Calculated properties

Formula & Symmetry & System & Theory & Remark & Net magnetic moment [μB/atom] & measured \\
\hline
CuAs2O6 & P-1 & -2.4% uniaxial strain along [010] & HSE06+D3 & - & 0.1 & - \\
MnS (manganese sulfide) & R-3m & - & r2SCAN+rVV10 & - & 0.0 & - \\
CrHgO2 & R-3m & spins parallel & DFT-LDA & - & 0.6 & - \\
L12 TiCo3 & Pm-3m & -1.5% uniaxial strain along [111] & DFT (PBEsol) & doubtful & 0.1 & - \\
BiGa2FeO6 & R3 & on the lattice of BiIn2FeO6 & r2SCANh & - & 0.5 & - \\
BaSrFe4O8 & P-31m & - & DFT-LDA & not the ground state & 1.4 & - \\
CrPt & P4/mmm & -3% uniaxial strain along [001] & DFT (PBEsol) & - & 0.0 & - \\
Co5Pb & Cmmm & spins ferromagnetic & DFT (PBEsol) & - & 1.1 & - \\
L12 VPd3 & - & spins tetrahedral & DFT (PBEsol) & - & 0.0 & - \\
infinite-layer GdNiO2 & - & at 4 GPa & DFT (PBEsol) & - & 1.7 & - \\
FeCo2PtNi4 & Pmmm & - & DFT (PBEsol) & - & 1.1 & - \\
Fe6InSi & R-3m & spins ferromagnetic & r2SCAN meta-GGA & - & 1.8 & - \\
WTi3O8 & Immm & +2.4% biaxial strain in the (001) plane, other dimensions held & r2SCAN meta-GGA & - & 0.2 & - \\
FePtPd2 & P3m1 & spins up-up-down-down & DFT (PBEsol) & - & 0.0 & - \\
U4ReOsAl6 & P-3m1 & - & DFT (PBEsol) & - & 0.7 & - \\
Fe5Ni3 & I4/mmm & - & DFT (PBEsol) & - & 1.9 & Fe0.625Ni0.375 (alloy): saturation moment per atom = 1.914 μB (2 K, mean moment, mainly fcc) \\
TlCuF3 & Pm-3m & - & sX-LDA & - & 0.2 & - \\
Ba2RuPbS6 & P4/mmm & - & mBEEF & - & 0.3 & - \\
NbCo3 & I4/mmm & at 6 GPa & DFT-LDA & - & 0.3 & NbCo3 (C15, Fd-3m) at ambient pressure: saturation moment per atom = 0.128 μB \\
TiVAs & P-62m & on the lattice of TiCrAs & MS-B86bl & - & 0.4 & - \\
Ce2CN2O2 & P-3m1 & on the lattice of Yb2CN2O2 & HSE06 hybrid DFT & - & 0.3 & - \\
L21 MnCo2Al & - & -0.75% biaxial strain in the (001) plane & DFT (PBEsol) & - & 1.0 & unstrained MnCo2Al (Fm-3m): saturation moment per atom = 1.01 μB (bulk) \\
Fe2Ni9Sn & P4/mmm & - & HISS & - & 1.2 & - \\
Li2NiBr5 & Cm & +0.8% biaxial strain in the (010) plane & HSE12 & - & 0.0 & - \\